the (110) Mg4Pt5Y surface (P4/mmm) (d_slab = 9.4 Å) was studied in HSE06 hybrid DFT, where its N(E) within ~0.2 eV of EF equals 0.200 states/eV per atom.
BaC2Mn2 (I4/mmm) was studied in r2SCAN meta-GGA, where its N(E) within ~0.2 eV of EF equals 0.477 states/eV per atom, its spin polarisation in the vicinity of the Fermi level equals -28.92 % and its largest atomic spin magnetic moment equals 1.524 Bohr magnetons.
the (001) FeNi3Pd surface (P-1) (d_slab = 10.7 Å) was studied in GGA-PBEsol, where its N(E) within ~0.2 eV of EF equals 1.116 states/eV per atom, its spin polarisation in the vicinity of the Fermi level equals -67.85 % and its largest atomic spin magnetic moment equals 3.141 Bohr magnetons.
Within LDA (VWN), Al4Ni5Sc (P4/mmm) is found to have a N(E) within ~0.2 eV of EF of 0.493 states/eV per atom.
Within DFT-LDA, PtV2 (Fmmm) is found to have a N(E) within ~0.2 eV of EF of 1.207 states/eV per atom and a Fermi-surface average of vF of 2.869 10⁵ m/s.
Within r2SCAN+SOC, the (110) MoTaW2 surface (F-43m) (d_slab = 11.2 Å) is found to have a N(E) within ~0.2 eV of EF of 0.624 states/eV per atom.
A (11-20)-oriented film of LaSi3Ta (≈9-Å-thick layer with the outermost Si substituted by Ge, indices in the ordered crystal's lattice basis) was studied in GGA-PBEsol, where its N(E) within ~0.2 eV of EF equals 0.640 states/eV per atom.
The (110) surface of TiHfCN (P4/mmm) (8.8 Å film) was studied in optB88-vdW, where its N(E) within ~0.2 eV of EF equals 0.240 states/eV per atom.
Within HSE06 hybrid DFT, the (010) Ge2NiPt surface (P21/m) (d_slab = 7.2 Å) is found to have a N(E) within ~0.2 eV of EF of 0.377 states/eV per atom.
Al2NiY (Cmmm) was studied in GGA-PBEsol, where its N(E) within ~0.2 eV of EF equals 0.622 states/eV per atom, its arithmetic mean of the Voigt and Reuss shear moduli equals 48.69 GPa, its aggregate Young's modulus Y (VRH) equals 125.1 GPa, its Hill-averaged Poisson ratio equals 0.285, its longitudinal acoustic velocity (polycrystalline average) equals 5.904 km/s and its shear sound speed (polycrystalline) equals 3.240 km/s.
the (001) Ba3CaMg surface (Cmcm) (d_slab = 9.3 Å) was studied in HISS, where its N(E) within ~0.2 eV of EF equals 1.201 states/eV per atom.
Within r2SCAN meta-GGA, the (010) BiPd4Pt surface (C2/m) (d_slab = 8.5 Å) is found to have a N(E) within ~0.2 eV of EF of 0.838 states/eV per atom.
Within GGA-PBEsol, the (100) Cu3InSe4 surface (I-42m) (d_slab = 11.2 Å) is found to have a N(E) within ~0.2 eV of EF of 0.563 states/eV per atom.
AuCuSn3 (P-1) was studied in vdW-DF-cx, where its N(E) within ~0.2 eV of EF equals 0.417 states/eV per atom.
Within DFT-LDA, the (110) Ag7Cu3 surface (P4mm) (d_slab = 6.0 Å) (remark: doubtful) is found to have a N(E) within ~0.2 eV of EF of 0.305 states/eV per atom.
Within GGA-PBEsol, the (110) Ca3In4Mg surface (P4/mmm) (d_slab = 7.9 Å) (remark: doubtful: the cell's symmetry or starting geometry may have kept it from a lower structure) is found to have a N(E) within ~0.2 eV of EF of 0.605 states/eV per atom.
the (110) PtSbTb surface (F-43m) (d_slab = 4.6 Å) was studied in r2SCAN meta-GGA (remark: doubtful: the cell isn't fully relaxed), where its N(E) within ~0.2 eV of EF equals 1.920 states/eV per atom, its spin polarisation in the vicinity of the Fermi level equals -89.99 % and its largest atomic spin magnetic moment equals 5.850 Bohr magnetons.
Within r2SCAN meta-GGA, the (001) Ge2Si2Y3 surface (C2/m) (d_slab = 13.4 Å) is found to have a N(E) within ~0.2 eV of EF of 0.404 states/eV per atom.
The (101) surface of MoCr4 (I4/m) (10.6 Å film) was studied in BEEF-vdW, where its N(E) within ~0.2 eV of EF equals 1.014 states/eV per atom.
the (010) AgBa2In2 surface (C2/m) (d_slab = 7.8 Å) was studied in r2SCAN meta-GGA, where its N(E) within ~0.2 eV of EF equals 0.634 states/eV per atom.
A (001)-oriented film of RhV (≈13-Å-thick layer with the outermost Rh substituted by Pd, indices in the ordered crystal's lattice basis) was studied in GGA-PBEsol, where its N(E) within ~0.2 eV of EF equals 0.971 states/eV per atom.
Cu2MgSc (P63/mmc) was studied in GGA-PBEsol, where its N(E) within ~0.2 eV of EF equals 0.724 states/eV per atom.
The (110) surface of V2Sn (I4/mmm) (9.1 Å film) was studied in GGA-PBEsol, where its N(E) within ~0.2 eV of EF equals 1.203 states/eV per atom.
Within rMS-RPBEl, the (101) surface of Ti4PtZn (P4/mmm) (8.9 Å film) is found to have a N(E) within ~0.2 eV of EF of 0.940 states/eV per atom.